DFT results

rhombohedral RbAu₃Ge in R3m
functional: PBEsol
maximum zone-centre vibrational frequency of the computational cell: 211.0 cm-1

tetragonal ZnBr₂ in P4₂/nmc
functional: r2SCAN+D3(BJ)
maximum zone-centre vibrational frequency of the computational cell: 253.8 cm-1

tetragonal Cs₂Rb₂OI₂ in I4/mmm
functional: r2SCAN
maximum zone-centre vibrational frequency of the computational cell: 243.1 cm-1

monoclinic ordered Zn₀.₅Cd₀.₅As₂ in P2/m
functional: MACE-MPA-0 (machine-learned potential)
maximum zone-centre vibrational frequency of the computational cell: 174.4 cm-1
excess enthalpy over a mechanical mixture of P3̄m1 CdAs₂ and P3̄m1 ZnAs₂: 11.85 meV per atom

tetragonal AgGa₂AsS₂ in I4̄m2
functional: PBEsol
maximum zone-centre vibrational frequency of the computational cell: 337.9 cm-1

orthorhombic Na₂MgCl₄ in Cmmm
functional: r2SCAN
maximum zone-centre vibrational frequency of the computational cell: 304.0 cm-1

monoclinic Cu₂SiTeS₂ in Cc
functional: PBEsol
maximum zone-centre vibrational frequency of the computational cell: 471.3 cm-1
excess enthalpy over a mechanical mixture of Imm2 Cu₂SiS₃ and Imm2 Cu₂SiTe₃: 57.24 meV per atom

rhombohedral Sr₃NiO₄ in R3̄c
functional: HSE06
maximum zone-centre vibrational frequency of the computational cell: 637.1 cm-1
maximum atom-resolved spin moment: 1.510 μ_B

CuScBiCrO6 in Cm
functional: PET-OMat-S (machine-learned potential)
maximum zone-centre vibrational frequency of the computational cell: 613.8 cm-1

Zr3Rh2Cu in P4/mmm
functional: PET-MAD-S 1.6 (machine-learned potential)
maximum zone-centre vibrational frequency of the computational cell: 193.5 cm-1

tetragonal PtFe₂Pd in P4/mmm
functional: PET-OMat-S (machine-learned potential)
maximum zone-centre vibrational frequency of the computational cell: 245.7 cm-1

Hf2Nb2Zn in I4/mmm
functional: MACE-MPA-0 (machine-learned potential)
maximum zone-centre vibrational frequency of the computational cell: 190.1 cm-1

monoclinic ordered Cd₀.₂₅Zn₀.₇₅Se₀.₇₅Te₀.₂₅ in Cm
functional: HSE06
maximum zone-centre vibrational frequency of the computational cell: 197.6 cm-1

cubic ordered Na₁.₂₅Li₀.₇₅O in P4̄3m
functional: LDA
maximum zone-centre vibrational frequency of the computational cell: 455.4 cm-1

spinel MgGa₂O₄
functional: r2SCAN
maximum zone-centre vibrational frequency of the computational cell: 706.5 cm-1

orthorhombic Cs₂ThBr₃Cl₂I in Fmm2
functional: MACE-MPA-0 (machine-learned potential)
maximum zone-centre vibrational frequency of the computational cell: 259.8 cm-1

orthorhombic GeSe in Pnma, lattice fixed to that of SnSe
functional: rVV10
maximum zone-centre vibrational frequency of the computational cell: 213.2 cm-1

monoclinic ordered SnSe₀.₅S₁.₅ in C2
functional: PBEsol
maximum zone-centre vibrational frequency of the computational cell: 340.9 cm-1
excess enthalpy over a mechanical mixture of I4̄2d SnSe₂ and I4̄2d SnS₂: 1.167 meV per atom

La2C2SO in Cm
functional: r2SCAN
maximum zone-centre vibrational frequency of the computational cell: 1897 cm-1

trigonal CNb₂ in P3̄m1
functional: PET-MAD-S 1.6 (machine-learned potential)
maximum zone-centre vibrational frequency of the computational cell: 614.7 cm-1

Cs2ZnCl4F in P4/mmm
functional: PBEsol
maximum zone-centre vibrational frequency of the computational cell: 242.7 cm-1

cubic BaCaScTaO₆ in F4̄3m
functional: r2SCAN+D3(BJ)-ATM
maximum zone-centre vibrational frequency of the computational cell: 868.0 cm-1

cubic antiperovskite Mg₃NSb
functional: PBEsol
maximum zone-centre vibrational frequency of the computational cell: 454.7 cm-1

cubic ZnPb₃Te₄ in P4̄3m
functional: r2SCAN
maximum zone-centre vibrational frequency of the computational cell: 131.9 cm-1